First-principles data

With HSE06 on r2SCAN geometries, we obtain for an O atom (bonded to 2 In and 1 Ga; 2.80 Å from the defect) at interstitial H (charge -1; as H on metal; nearest metals In at 1.9 Å, In at 2.1 Å, Ga at 3.1 Å, Zn at 3.3 Å and Zn at 3.5 Å) in amorphous InGaZnO4 of low density (5.24 g/cm³) (remark: such values missed their lab check; a learned potential made the glass; usually not the lowest form at this charge) a ¹⁷O NMR quadrupolar coupling parameter C_Q of 5.55 MHz.

With ωB97M-V//ωB97X-D3(BJ), we obtain for gaseous HfOCl2 (name: dichlorooxohafnium) a cation relaxation energy (E_relaxed − E_neutral geometry) of -0.77 eV and an anion relaxation energy (E_relaxed − E_neutral geometry) of -0.06 eV.

Calculations on a perovskite cell of 8 SrTiO3 units with 4 of its strontium atoms replaced by calcium (one quasi-random cell, (001) film at -1% biaxial strain, space group Pm, pseudocubic axes a ≤ b) with PBEsol (remark: the same calculation in PBEsol on the r2SCAN+rVV10 structure missed its lab check; for one orientation of the dopants) yield an a-axis high-frequency permittivity ε∞ of 6.18, an electronic dielectric constant ε∞ along b of 6.23 and an optical-frequency dielectric constant for E ∥ c of 5.76.

Calculations on gaseous Zr(OMe)4 (name: tetramethoxozirconium) with PBE0-D3(BJ)//ωB97X-D3(BJ) (remark: not checked against measurements) yield a vertical ionization potential of 9.07 eV and an IP_ad of 8.83 eV.

Calculations on the aqueous species In(N2H5)(OH)(H2O)4³⁺ (octahedral, singlet, ligand bound by 1 amine N, protonated at amine N; ligand, in any protonation state: hydrazine) with ωB97M-V/SMD//B3LYP-D4 with no outer waters yield an orbital energy of the HOMO of -11.380 eV, a lowest unoccupied molecular orbital (LUMO) energy (state may be diffuse) of -0.136 eV, a solvation energy from a continuum solvent model of -1901.2 kJ mol⁻¹ and a μ (center-of-mass origin) of 10.31 D.

With r2SCAN on r2SCAN+rVV10 geometries, we obtain for a Cl atom (bonded to 3 Rh of the surface; one of 2 alike) of reacted Si2Cl6 (split into 2 × Cl2Si (on Rh) and 2 × Cl (on Rh)) on clean Rh(111) surface (coverage 1.01 per nm²) (remark: other products may be lower) a ground-state Bader charge of Cl of -0.39 e, a Bader charge of Cl with the core hole (hole charge included) of 0.00 e and an adsorbate's uptake of Bader electrons in response to core ionisation (overstates the charge transfer) of 0.71.

Calculations on a Zn atom (neighbours O at 1.91, 2.00 and 2.03 Å; nearest metal Zn at 2.79 Å; 2.1 Å from the defect) at an O vacancy (charge +1; the missing O was bonded to 4 Zn; nearest metals Zn at 1.8 Å, Zn at 2.1 Å, Zn at 2.3 Å, Zn at 2.6 Å and Zn at 3.6 Å) in amorphous indium-zinc oxide (1:5 In:Zn) with HSE06 on r2SCAN geometries (remark: a learned potential made the glass; it may ionize in a larger cell; this form is never the stable one in HSE06) yield a s-like net spin within the atom's PAW radius of 0.008 electrons, a p spin population ρp inside the atom's PAW sphere of 0.014 electrons and a d-orbital spin population in the atom's PAW sphere of 0.016 electrons.

Calculations on S at the Σ11 (113)[1-10] symmetric tilt grain boundary in bcc Mo (one solute atom per 0.99 nm²) with RPBE (remark: the same calculation in r2SCAN missed its lab check) yield a min E_seg vs. substitutional solute in bulk Mo (E_seg < 0: segregation favored) of -2.45 eV.